Simulation summary

r2SCAN gives an O atom (bonded to 1 Ga and 2 Zn; 3.89 Å from the defect) at interstitial H (charge -1; as a hydroxyl; nearest metals Ga at 2.4 Å, Ga at 2.5 Å, Zn at 2.5 Å, Zn at 3.2 Å and In at 3.4 Å) in a-InGaZnO₄ at a low density of 4.75 g/cm³ (remark: such values missed their lab check; a learned potential made the glass; metals trap two of the electrons, and in HSE06 such forms are almost never as stable as charge +1; includes a lasting rearrangement of the glass; the sign means little, as η is near 1) an oxygen-17 quadrupolar coupling C_Q of 3.79 MHz and an EFG tensor asymmetry of 0.95.